Calculated properties

Formula, Symmetry, Method, Remark, Result
Au₂RbCsBr₂F₄, No. 8, HSE06 hybrid DFT, doubtful, conduction-band effective mass 6.59 mₑ
Mg2Zn2S3Te, P3m1, DFT-LDA, -, V/N 22.4 Å³ per atom
Al₅Ni₄Co, No. 123, EAM (force field), without LO-TO splitting, highest phonon wavenumber at q = 0 (without LO–TO splitting) 290 1/cm
CaGa2Se4, P-42m, DFT-LDA, -, lowest zone-center optical phonon frequency (negative if imaginary) 59.12 1/cm
Ge3SiO8, P2/m, HSE06 hybrid DFT, -, calculated E_g (direct) 4.362 eV
TaCs₂OCl₅, No. 107, r2SCAN meta-GGA, doubtful, conduction-band effective mass 1.76 mₑ
Cd₃Pb₂SSe₄, No. 44, DFT (PBEsol), -, conduction-band effective mass 0.23 mₑ
Pb₆S₃Se₂Te, No. 12, DFT (PBEsol), -, polycrystalline shear modulus in the Voigt-Reuss-Hill approximation 30.12 GPa; E_VRH 76.29 GPa; Voigt-Reuss-Hill Poisson ratio ν_VRH 0.266; polycrystalline P-wave velocity 3.420 km s⁻¹; isotropic aggregate V_S 1.930 km s⁻¹